At the r2SCAN level, Nb₂CSn in P6₃/mmc (using the Nb₂CAs cell parameters) shows a density of states within about 0.2 eV of the Fermi energy of 0.274 states/eV per atom.